crystal, space group, system, theory, remark, result
amorphous Si3N4 with 4.3 NH2 and 4.3 NH per nm², -, "C atom (in a molecule with no bond to the surface; bonded to 3 F and C; one of 2 alike) of intact adsorbed hexafluoroacetylacetone (enol), coverage 0.86 per nm²", r2SCAN on r2SCAN+rVV10 geometries, "one small patch, and a learned potential made the glass; the surface is metastable, as it has a lower form; at best metastable, as a reacted form is lower; less sure, as electrons probably drifted into a level that the hole pulls down", "Bader charge on core-ionised C, counting the hole's positive charge 0.88 e; change in adsorbate Bader electron population from the ground state to the core-hole state (overestimates electron transfer) 0.32"
reaction TiCpCl3* + Si* → TiCpCl2* + SiCl* on Si/Ti-terminated C54-TiSi2(131) (axes a < b < c), -, -, rev-vdW-DF2, "the barrier may be too low, as DFT didn't follow the whole path", "Ti-Cl bond length in the transition state (breaking bond) 3.85 Å; transition-state Cl–Si distance for the bond being formed 2.70 Å; imaginary frequency of the transition state (magnitude, rigid slab) 49 1/cm; transition-state net Bader charge of the adsorbate -0.73 e; ΔZPE‡ (forward) 0.00 eV"
ordered Hf0.5Zr0.5O2, Pc, "interstitial H atom adjacent to Ta on the Hf site, net spin 1 μB at charge -1 and 0 μB at charge -2, in a metastable form at charge -2", r²SCAN, "such barriers missed their lab check, and real ones can be far lower", classical electron capture barrier at charge -1 from the configuration coordinate diagram 0.19 eV
clean Ru(0001) surface after uptake of 5.3 I atoms/nm², -, 0.76 nm² cell, RPBE//r2SCAN+rVV10, r2SCAN+rVV10 missed its lab check on level shifts, vacuum level relative to the Fermi level 3.92 eV; change in surface work function compared with the surface before modification -0.87 eV
m-HfO2(001)/a-SiO2 heterostructure, -, Si atom (bonded to 3 O at 1.63 to 1.66 Å and 1 Si at 2.47 Å; 1.4 Å from the defect's centre; 5.7 Å into the amorphous SiO2 from the interface) at an O vacancy (charge 0; 4.9 Å into the amorphous SiO2 from the interface) in a stack, r2SCAN ΔSCF on HSE06 geometries, atoms' shifts narrowly missed their lab check; one small model of the interface; the frozen core made Si's shifts 12% too large in test molecules, Si 2p binding energy shift relative to the average inside the defect-free amorphous SiO2 -0.48 eV
interstitial O near the interface of SiO2 on Si(001) under 1.5% biaxial tension, -, "0.5 Å into the Si from interface 1, bonded to 2 Si at charge 0, Fermi level at the VBM of Si, against O2 molecules", HSE06, one site in one model; includes a wider rearrangement of the stack; the defect moves or rebonds away from this site; not checked against measurements, "ΔEf, charge state 0 -4.40 eV"
amorphous In2O3, -, "In atom (neighbours O at 2.15, 2.18, 2.24 and 2.25 Å; H at 1.74 Å; nearest metal In at 3.18 Å; 1.74 Å from the defect) at two interstitial H from a split H2 (charge 0; as one H on metal and a hydroxyl; the metals nearest to either H are In at 1.7 Å, In at 2.7 Å, In at 2.8 Å, In at 2.9 Å and In at 3.2 Å)", HSE06 on r2SCAN geometries, "such values missed their lab check, which had only other elements; a learned potential made the glass; includes a lasting rearrangement of the glass", ¹¹⁵In quadrupolar coupling constant C_Q -407 MHz; η (EFG) 0.57
Ti2AlC, P63/mmc, "Pd migration by the vacancy mechanism, on Al's site, paired with a vacancy of Al", optB86b-vdW on r2SCAN geometries, the same calculation in r2SCAN missed its lab check, activation energy for diffusion with a frozen-in vacancy concentration 0.71 eV
third intermediate in the aqueous cleavage of the Si-O bond of Si(OH)2F-OSi(OH)3 (a cluster model of SiO2) by acid hydrolysis with H3O⁺, -, "4 further explicit waters, etchant at 1 mol/L, associative path; at this point: adduct", ωB97M-V/SMD//B3LYP-D4, -, WBI of the Si–O bond to the leaving group 0.35; intrinsic atomic orbital (IAO) charge on the Si center 1.94 e; partial charge on the leaving oxygen from intrinsic atomic orbital analysis -0.84 e
"hydroxylated monoclinic HfO2(-111) with 2.3 terminal OH, 2.3 bridging OH and 2.3 H2O per nm²", -, "reaction O-H* + AlMe2(OiPr) → O-AlMe(OiPr)* + CH4 (first ligand exchange), 1.31 nm² cell", rev-vdW-DF2//r2SCAN+rVV10, r2SCAN+rVV10 missed its lab check on barriers, ΔETS with reactants at infinite separation as reference -1.47 eV; barrier for the back reaction of the adsorbed products 2.33 eV
4H-silicon carbide, P63mc, "interstitial H atom adjacent to B on the C site, on the quasi-cubic site of C, net spin 1 μB at charge -1 and 0 μB at charge -2", HISS, one charge is never the lowest (negative U); the pair isn't bound at some charges; one vibration describes it poorly; such values missed their lab check, "dimensionless Huang–Rhys coupling constant S for the defect relaxing in charge state -1 from its charge -2 geometry 12; effective harmonic phonon energy of the q = -1 potential energy curve in the -1/-2 configuration coordinate diagram 90 meV; effective harmonic phonon energy of the q = -2 potential energy curve in the -1/-2 configuration coordinate diagram 108 meV; spectral width of the emission at T = 0 K (h⁺ capture, initial q = -2) 0.50 eV"
gas-phase dissociative ionization e⁻ + InMe2(iPr-amd) → InMe2⁺ + iPr-amd + 2 e⁻, -, "iPr-amd: N,N'-diisopropylacetamidinato", PBE0-D3(BJ)//ωB97X-D3(BJ), not checked against measurements, thermodynamic threshold energy at 0 K 9.42 eV
a-GaZnO (Ga:Zn = 2:1), -, "Zn atom (bonded to 4 O; 3.33 Å from the defect) at an O vacancy holding one H (charge +1; as H on metal; the missing O was bonded to 3 Ga; nearest metals Ga at 1.8 Å, Ga at 1.9 Å, Ga at 2.9 Å, Ga at 3.5 Å and Zn at 3.5 Å)", r²SCAN, such values missed their lab check; a learned potential made the glass, C_Q(⁶⁷Zn) 23.3 MHz; η (EFG) 0.71
wurtzite ZnO, P63mc, "Al on Zn's site next to Mg on Zn's site, charge +1, Cs symmetry, local vibrational mode: the 2nd highest of 9", RPBE at r2SCAN's lattice, "its lab check passed, but had no case like this", ν_harm 696 1/cm
"surface reaction CH3CH2CH2C_ads → CH3CH2CHC_ads + H_ads on CoSi2(110), Co/Si termination", -, -, r2SCAN+rVV10//rev-vdW-DF2, the same calculation in rev-vdW-DF2 missed its lab check, forward activation barrier from the adsorbed reactant 0.86 eV
InP (indium phosphide), -, "Ti on the In site, net spin 0 μB at charge +1 and 1 μB at charge 0", r²SCAN, -, mass-weighted structural difference ΔQ = (Σ mi ΔR_i²)^½ between charge states +1 and 0 1.35 amu^½ Å; maximum displacement of any atom between the q = +1 and q = 0 geometries 0.05 Å
SiH2I2 adsorbed on Si-terminated tetragonal WSi2(112) precovered with 14.5 Si per nm², -, 1.24 nm² cell, RPBE//rev-vdW-DF2, the same calculation in rev-vdW-DF2 missed its lab check on clean surfaces; the surface itself rearranges; the layer rearranges into a lower form than its reference; an adsorbed state may be short-lived; the search may have missed a lower arrangement of the layer, E_ads (negative if bound) 0.10 eV; change in adsorption energy relative to the clean surface (positive = weaker binding) -0.08 eV
a-Y2Si2O7, -, one N2 molecule, rev-vdW-DF2 on r2SCAN+rVV10 geometries, not checked against measurements; a learned potential made the glass, E(host + gas) − E(host) − E(free gas) at the most stable site (median of 5 cells) 0.38 eV
an O vacancy near the interface of HfO2 on In-terminated InP(001), -, "2.1 Å into the amorphous HfO2 from interface 1, the upper cation-terminated (001) face of InP against HfO2, at a site bonded to 3 Hf", HSE06, one site in one model; one charge is only metastable; includes a wider rearrangement of the stack; not converged with the cell's size; a lower structure may be missing; this method missed its lab check, thermodynamic charge transition level ε(+2/+1) referenced to the InP valence band maximum 4.16 eV; energy from the +2/+1 defect transition level up to the InP CBM -2.84 eV; Fermi level above the amorphous HfO2 VBM at which charge states +2 and +1 have equal formation energy 5.88 eV; (+2/+1) charge transition level below the CBM of amorphous HfO2 -0.33 eV
one N2 molecule on free-standing monolayer h-BN with a 13-atom hole (the three rings about one B) whose 9 rim atoms each carry one H, -, in its physisorption well, r2SCAN+rVV10, -, "center-of-mass distance from the midplane of the sheet 1.05 Å; in-plane distance from the molecule's centre of mass to the defect centre 0.08 Å; acute angle between the molecule's axis and the sheet's normal 44 deg; Bader charge of the molecule 0.00 e; nearest N–H distance (N in the molecule, H in the sheet) 2.70 Å; intramolecular N-N bond length 1.099 Å"
hydroxylated α-cristobalite SiO2(101) with 4.9 single silanols per nm², -, "reaction O-Fe(iPr-amd)* + H2S → O-Fe(SH)* + HiPr-amd (co-reactant's ligand exchange; following O-H* + Fe(iPr-amd)2 → O-Fe(iPr-amd)* + HiPr-amd; the grafted Fe is bonded to one O and one OH of the surface; iPr-amd = N,N'-diisopropylacetamidinato), 1.63 nm² cell", transition-state theory on HSE06-D3(BJ)//r2SCAN+rVV10, r2SCAN+rVV10 missed its lab check on barriers; the products lie above the transition state, "base-10 logarithm of the rate constant (s⁻¹) at 100 °C, with the adsorbed state as the initial state 9.8; base-10 logarithm of the rate constant (s⁻¹) at 200 °C, with the adsorbed state as the initial state 10.4; base-10 logarithm of the rate constant (s⁻¹) at 300 °C, with the adsorbed state as the initial state 10.7; base-10 logarithm of the rate constant (s⁻¹) at 400 °C, with the adsorbed state as the initial state 10.9"
"thermal ALD of Mo on Mo(111) from MoO2(acac)2, then O2, then H2", -, "doses: 10 Pa for 2 s then 100 Pa for 10 s then 100 Pa for 10 s, with 5 s purges, acac: acetylacetonate", a mean-field microkinetic model on RPBE//rev-vdW-DF2 (worse than guessing on published processes), "this model missed its lab check; the precursor already loosens a ligand as it lands; the model has no sink for the precursor's carbon, so any that stays limits growth; a real surface may go on oxidising; saturation is unsure, as dense layers rebuild the surface; no growth of Mo, with solid Mo4O11 favoured; that may be false, as this functional puts deposition too far uphill", net areal density of Mo atoms added per cycle at 100 °C 0.00 atoms/nm²; net areal density of Mo atoms added per cycle at 200 °C 0.00 atoms/nm²
"Ir(111), with a quarter layer of O in fcc hollows (2×2)", -, "W atom (bonded to O and 4 Cl, and to O of the surface) of intact adsorbed WOCl4, coverage 0.98 per nm²", PBEsol ΔSCF on r2SCAN+rVV10 geometries, "not checked against measurements; partly dissociated, with a bond stretched by over 18%; at best metastable, as a reacted form is lower; a bond of the surface opens; less sure for a transition metal in a compound", ΔBE(W 4f7/2) vs. W bonded to O and 4 Cl in WOCl4(g) (adsorbate-free surface work function added) -3.40 eV
reactant adduct of the vapor-phase abstraction step RhH(PF3)4 + Cl → Rh(PF3)4 + HCl, -, doublet, PW6B95-D3(BJ)//ωB97X-D3(BJ), not checked against measurements, relative enthalpy ΔH at 298 K (isolated reactants taken as zero) -129.1 kJ mol⁻¹